First-principles data

[PBEsol] Sn5Cu [Cmmm], with the lattice vectors of AgSn5: density of electronic states g(E) within roughly 0.2 eV on either side of the Fermi level = 0.520 states/eV per atom
[HSEsol] CuNiSb2 [P-3m1], (11-20) in-plane biaxial strain of +2%: theoretical electronic band gap = 0.00 eV
[HISS] RhMgSb [F-43m]: K0 = 113 GPa
[r2SCAN+rVV10] NbWTe4 [Cm]: E_form = -0.31 eV atom⁻¹
[GAM] ordered Ge0.5Si0.5O2 [Cmmm], (001) in-plane biaxial strain of -2%: theoretical Eg (direct) = 3.047 eV
[SCAN] ordered In0.4Al0.6P [I-4m2], P = 3 GPa: volume = 21.6 Å³ per atom
[PBEsol] AlLu2ScO6 [C2/m] (remark: without LO-TO splitting): highest phonon wavenumber at q = 0 (without LO–TO splitting) = 724 cm-1
[HISS] Cu2MgSiSeTe3 [Cm]: theoretical Eg (direct) = 2.110 eV
[HSE06] CaF2 [P42/mnm]: theoretical electronic band gap = 8.98 eV; vs observed: CaF2 (Fm-3m): band gap = 11.6 eV (band edge from absorption shoulder above the 11.2 eV exciton peak, VUV optical spectroscopy)
[r²SCAN] full-Heusler AlFe2Ta: unit-cell edge length a = 5.866 angstrom, density = 10.52 g cm⁻³, mean distance to the closest neighbouring atom = 2.540 angstrom, smallest first-neighbour distance of iron = 2.540 angstrom, longest center-to-vertex distance in the Fe coordination polyhedron = 2.540 angstrom
[HSE06] ordered Sc0.625Al0.375N [P4mm]: theoretical Eg (direct) = 1.273 eV
[MACE-MPA-0 (machine-learned potential)] Ti2Zr2GeSi [P4mm]: lowest Γ-point phonon frequency excluding acoustic modes (imaginary reported as negative) = 99.37 cm-1
[r²SCAN] ordered Mg0.8Zn0.2S0.4Se0.6 [Imm2]: hole effective mass mh* harmonically averaged over directions = 0.609 m₀
[HSEsol] AlFeRh2 [P4/mmm] (remark: without LO-TO splitting): highest phonon wavenumber at q = 0 (without LO–TO splitting) = 323 cm-1
[LAK] GaAuTiSc [P4mm]: volume = 18.2 Å³ per atom
[rSCAN] B2 VRu [Pm-3m], -2% biaxial strain in the (111) plane: theoretical electronic band gap = 0.00 eV; vs observed: unstrained VRu (CsCl type, Pm-3m): band gap = 0 eV (a metal, no gap)